Simulation summary

YFeCuGe2 [P21/m, monoclinic], (101) surface by DFT (PBEsol) → surface energy σ 1.6 J/m^2